CaLa2ZrO6 in R-3, (10-14) surface, ending in 2 O over LaO, from the bulk band edges by r2SCAN meta-GGA => electron affinity 0.94 eV
Bi₄GeTe₇ in P3̄m1, (0001) slab, top layer Te, then Bi, Te and Bi, from the bulk band edges by HSE06 hybrid DFT => ionization potential 5.22 eV